First-principles data

PBE predicts that Li3PS4 (I-42m) (+1.5% biaxial strain in the (110) plane) has a strain energy per atom of 1.324 meV per atom and an average in-plane stress (tensile positive) of 0.748 GPa.

SevenNet-0 (machine-learned potential) predicts that GeScSbSe2Te2 (I-4m2) (-2.4% uniaxial strain along [001]) has a strain energy per atom of 4.588 meV per atom and a longitudinal stress in uniaxial tension (+) or compression (−) of -2.210 GPa.